DFT results

Compound, System, Theory, avg. no. of bonds to substrate [per molecule], Average adsorbate–substrate bond length d(N–Cu) [Å]
unmodified copper (110), "ordered monolayer of the amine C6H7N (R-NH2 → RNH2*, R = phenyl), 4.46 molecules per nm², 2 per cell", rev-vdW-DF2, 1, 2.17